1. MgPdGa (Pnma, no. 62): DFT-r2SCAN planar-surface α_s 31 %, plasmonic quality factor −ε_1/ε_2 at 633 nm 0.82, optical reflectivity at a wavelength of 633 nm 71 %, light transmittance τ_v of a layer of thickness 10 nm under daylight illumination 31 %, difference in %R between polarizations (λ = 633 nm) 6 points, second-largest principal plasma energy ħω_p as a fraction of the largest 0.74
2. BaPd2Al2 (I4/mmm): DFT-r2SCAN planar-surface α_s 31 %, plasmonic quality factor −ε_1/ε_2 at 633 nm 1.25, optical reflectivity at a wavelength of 633 nm 73 %, light transmittance τ_v of a layer of thickness 10 nm under daylight illumination 51 %, difference in %R between polarizations (λ = 633 nm) 8 points, second-largest principal plasma energy ħω_p as a fraction of the largest 1
3. PtTlPb (F-43m, no. 216): DFT-r2SCAN planar-surface α_s 28 %, plasmonic quality factor −ε_1/ε_2 at 633 nm 0.98, optical reflectivity at a wavelength of 633 nm 78 %, light transmittance τ_v of a layer of thickness 10 nm under daylight illumination 21 %, difference in %R between polarizations (λ = 633 nm) 0 points, second-largest principal plasma energy ħω_p as a fraction of the largest 1
4. SrBi2 (Cmcm): DFT-r2SCAN planar-surface α_s 39 %, plasmonic quality factor −ε_1/ε_2 at 633 nm 0.18, optical reflectivity at a wavelength of 633 nm 58 %, light transmittance τ_v of a layer of thickness 10 nm under daylight illumination 32 %
5. LiMg2Pd (Fm-3m, no. 225): DFT-r2SCAN planar-surface α_s 18 %, plasmonic quality factor −ε_1/ε_2 at 633 nm 3.35, optical reflectivity at a wavelength of 633 nm 87 %, light transmittance τ_v of a layer of thickness 10 nm under daylight illumination 55 %, difference in %R between polarizations (λ = 633 nm) 0 points, second-largest principal plasma energy ħω_p as a fraction of the largest 1
6. C16 Zr2Ni (I4/mcm, no. 140): DFT-r2SCAN planar-surface α_s 34 %, plasmonic quality factor −ε_1/ε_2 at 633 nm 0.48, optical reflectivity at a wavelength of 633 nm 65 %, light transmittance τ_v of a layer of thickness 10 nm under daylight illumination 22 %, difference in %R between polarizations (λ = 633 nm) 8 points, imaginary part of the interband dielectric function averaged over 800–2500 nm 65.1
7. Hf4CN3 (R-3m, no. 166): DFT-r2SCAN planar-surface α_s 20 %, plasmonic quality factor −ε_1/ε_2 at 800 nm 5.91, optical reflectivity at a wavelength of 800 nm 94 %, light transmittance τ_v of a layer of thickness 10 nm under daylight illumination 72 %, difference in %R between polarizations (λ = 800 nm) 4 points, second-largest principal plasma energy ħω_p as a fraction of the largest 1
8. LiMgCdIn (F-43m, no. 216): DFT-r2SCAN planar-surface α_s 17 %, plasmonic quality factor −ε_1/ε_2 at 250 nm 2.76, optical reflectivity at a wavelength of 250 nm 78 %, light transmittance τ_v of a layer of thickness 10 nm under daylight illumination 27 %, difference in %R between polarizations (λ = 250 nm) 0 points, second-largest principal plasma energy ħω_p as a fraction of the largest 1
9. CaSb2 (P21/m): r2SCAN+rVV10 planar-surface α_s 46 %, plasmonic quality factor −ε_1/ε_2 at 1064 nm 0.00, optical reflectivity at a wavelength of 1064 nm 54 %, light transmittance τ_v of a layer of thickness 10 nm under daylight illumination 20 %, difference in %R between polarizations (λ = 1064 nm) 11 points
10. SrMg3Tl (I4mm, no. 107): DFT-r2SCAN planar-surface α_s 32 %, plasmonic quality factor −ε_1/ε_2 at 300 nm 1.35, optical reflectivity at a wavelength of 300 nm 65 %, light transmittance τ_v of a layer of thickness 10 nm under daylight illumination 34 %
11. LiPdGa2 (Fm-3m, no. 225): DFT-r2SCAN planar-surface α_s 32 %, plasmonic quality factor −ε_1/ε_2 at 633 nm 0.15, optical reflectivity at a wavelength of 633 nm 52 %, light transmittance τ_v of a layer of thickness 10 nm under daylight illumination 24 %, difference in %R between polarizations (λ = 633 nm) 0 points, imaginary part of the interband dielectric function averaged over 800–2500 nm 18.6
12. ThAu2Al2 (I4/mmm): DFT-r2SCAN planar-surface α_s 42 %, plasmonic quality factor −ε_1/ε_2 at 633 nm 0.16, optical reflectivity at a wavelength of 633 nm 56 %, light transmittance τ_v of a layer of thickness 10 nm under daylight illumination 26 %, difference in %R between polarizations (λ = 633 nm) 3 points, second-largest principal plasma energy ħω_p as a fraction of the largest 1
13. Pt3Pb2Se2 (Pmmn, no. 59): r2SCAN+rVV10 planar-surface α_s 50 %, plasmonic quality factor −ε_1/ε_2 at 1064 nm 0.00, optical reflectivity at a wavelength of 1064 nm 49 %, light transmittance τ_v of a layer of thickness 10 nm under daylight illumination 22 %, difference in %R between polarizations (λ = 1064 nm) 1 points, second-largest principal plasma energy ħω_p as a fraction of the largest 0.94
14. TiRuGe (Ima2, no. 46): DFT-r2SCAN planar-surface α_s 44 %, plasmonic quality factor −ε_1/ε_2 at 633 nm 0.00, optical reflectivity at a wavelength of 633 nm 57 %, light transmittance τ_v of a layer of thickness 10 nm under daylight illumination 15 %, difference in %R between polarizations (λ = 633 nm) 5 points, second-largest principal plasma energy ħω_p as a fraction of the largest 0.53
15. LiCdGa (Cmcm): DFT-r2SCAN planar-surface α_s 24 %, plasmonic quality factor −ε_1/ε_2 at 300 nm 1.47, optical reflectivity at a wavelength of 300 nm 73 %, light transmittance τ_v of a layer of thickness 10 nm under daylight illumination 27 %
16. Mg5Ga3 (P-31m, no. 162): DFT-r2SCAN planar-surface α_s 16 %, plasmonic quality factor −ε_1/ε_2 at 633 nm 1.56, optical reflectivity at a wavelength of 633 nm 83 %, light transmittance τ_v of a layer of thickness 10 nm under daylight illumination 17 %, difference in %R between polarizations (λ = 633 nm) 6 points, second-largest principal plasma energy ħω_p as a fraction of the largest 0.87
17. BaPt2Cd2 (I4/mmm): DFT-r2SCAN planar-surface α_s 45 %, plasmonic quality factor −ε_1/ε_2 at 633 nm 0.00, optical reflectivity at a wavelength of 633 nm 49 %, light transmittance τ_v of a layer of thickness 10 nm under daylight illumination 30 %, difference in %R between polarizations (λ = 633 nm) 16 points, imaginary part of the interband dielectric function averaged over 800–2500 nm 22.9
18. SrCaAu2 (Fm-3m, no. 225): DFT-r2SCAN planar-surface α_s 34 %, plasmonic quality factor −ε_1/ε_2 at 633 nm 1.09, optical reflectivity at a wavelength of 633 nm 60 %, light transmittance τ_v of a layer of thickness 10 nm under daylight illumination 66 %, difference in %R between polarizations (λ = 633 nm) 0 points, second-largest principal plasma energy ħω_p as a fraction of the largest 1
19. PtZnSi (F-43m, no. 216): DFT-r2SCAN planar-surface α_s 20 %, plasmonic quality factor −ε_1/ε_2 at 633 nm 3.76, optical reflectivity at a wavelength of 633 nm 88 %, light transmittance τ_v of a layer of thickness 10 nm under daylight illumination 58 %
20. ThCo2Si2 (I4/mmm, no. 139): r2SCAN+rVV10 planar-surface α_s 51 %, plasmonic quality factor −ε_1/ε_2 at 633 nm 0.00, optical reflectivity at a wavelength of 633 nm 41 %
21. BaGaGe (P-6m2, no. 187): DFT-r2SCAN planar-surface α_s 57 %, plasmonic quality factor −ε_1/ε_2 at 532 nm 0.00, optical reflectivity at a wavelength of 532 nm 44 %, light transmittance τ_v of a layer of thickness 10 nm under daylight illumination 29 %, difference in %R between polarizations (λ = 532 nm) 24 points
22. 1T-titanium diselenide: DFT-r2SCAN planar-surface α_s 57 %, plasmonic quality factor −ε_1/ε_2 at 633 nm 0.20, optical reflectivity at a wavelength of 633 nm 50 %, light transmittance τ_v of a layer of thickness 10 nm under daylight illumination 54 %
23. Nb3B5 (P-62m, no. 189): DFT-r2SCAN planar-surface α_s 46 %, plasmonic quality factor −ε_1/ε_2 at 633 nm 0.00, optical reflectivity at a wavelength of 633 nm 53 %
24. Hf3Hg2B4 (P-6m2, no. 187): r2SCAN+rVV10 planar-surface α_s 39 %, plasmonic quality factor −ε_1/ε_2 at 1064 nm 0.00, optical reflectivity at a wavelength of 1064 nm 72 %, light transmittance τ_v of a layer of thickness 10 nm under daylight illumination 25 %, difference in %R between polarizations (λ = 1064 nm) 6 points
25. CaRhPdGe2 (I-4m2, no. 119): DFT-r2SCAN planar-surface α_s 43 %, plasmonic quality factor −ε_1/ε_2 at 633 nm 0.30, optical reflectivity at a wavelength of 633 nm 53 %, light transmittance τ_v of a layer of thickness 10 nm under daylight illumination 37 %, difference in %R between polarizations (λ = 633 nm) 8 points, second-largest principal plasma energy ħω_p as a fraction of the largest 0.93
26. ThHf2W2Al18 (Fd-3m, no. 227): DFT-r2SCAN planar-surface α_s 37 %, plasmonic quality factor −ε_1/ε_2 at 555 nm 0.00, optical reflectivity at a wavelength of 555 nm 57 %, light transmittance τ_v of a layer of thickness 10 nm under daylight illumination 16 %, difference in %R between polarizations (λ = 555 nm) 0 points, second-largest principal plasma energy ħω_p as a fraction of the largest 1
27. ZrPdGa (P-62m, no. 189): DFT-r2SCAN planar-surface α_s 45 %, plasmonic quality factor −ε_1/ε_2 at 633 nm 0.00, optical reflectivity at a wavelength of 633 nm 57 %, light transmittance τ_v of a layer of thickness 10 nm under daylight illumination 16 %, difference in %R between polarizations (λ = 633 nm) 7 points, imaginary part of the interband dielectric function averaged over 800–2500 nm 27.0
28. CaIrN (P42/mmc, no. 131): r2SCAN+rVV10 planar-surface α_s 37 %, plasmonic quality factor −ε_1/ε_2 at 633 nm 0.78, optical reflectivity at a wavelength of 633 nm 59 %
29. CaRh2P2 (I4/mmm, no. 139): DFT-r2SCAN planar-surface α_s 48 %, plasmonic quality factor −ε_1/ε_2 at 633 nm 0.02, optical reflectivity at a wavelength of 633 nm 53 %, light transmittance τ_v for a 10-nm-thick layer 32 %
30. MgTi2B2O2 (R-3m, no. 166): r2SCAN+rVV10 planar-surface α_s 52 %, plasmonic quality factor −ε_1/ε_2 at 633 nm 0.00, optical reflectivity at a wavelength of 633 nm 37 %, difference in %R between polarizations (λ = 633 nm) 10 points
31. LiSn (P4/mmm, no. 123): DFT-r2SCAN planar-surface α_s 17 %, plasmonic quality factor −ε_1/ε_2 at 800 nm 1.40, optical reflectivity at a wavelength of 800 nm 87 %, light transmittance τ_v of a layer of thickness 10 nm under daylight illumination 37 %, difference in %R between polarizations (λ = 800 nm) 10 points, second-largest principal plasma energy ħω_p as a fraction of the largest 1
32. CaNiGe (Pnma, no. 62): DFT-r2SCAN planar-surface α_s 46 %, plasmonic quality factor −ε_1/ε_2 at 633 nm 0.08, optical reflectivity at a wavelength of 633 nm 42 %, light transmittance τ_v of a layer of thickness 10 nm under daylight illumination 44 %, difference in %R between polarizations (λ = 633 nm) 9 points, imaginary part of the interband dielectric function averaged over 800–2500 nm 29.8